Calculated properties

[PBEsol] orthorhombic TiCrF5 [Immm, #71]: magnetic moment per atom = 0.71 Bohr magnetons per atom [expt.: TiCrF5 (phase not stated): saturation moment per atom = 0.243 μB (4.2 K)]
[PBEsol] rhombohedral NiCo3AlTa [R3m, #160]: magnetic moment per atom = 0.25 Bohr magnetons per atom